DFT results

Q: What does r2SCAN+rVV10 give for the polar orthorhombic Pca2_1 phase of ZrO2 with 12.5% of its cations replaced by Al clustered on neighbouring sites and 3.12% of its O sites vacant for charge compensation (fully relaxed Zr28Al4O62 supercell)?
A: The effective coordination number of Al is 4.9, the mean bond length of Al is 1.886 Å, the effective coordination number of Zr is 6.5, the mean bond length of Zr is 2.135 Å, the effective coordination number of O is 3.2 and the mean bond length of O is 2.096 Å.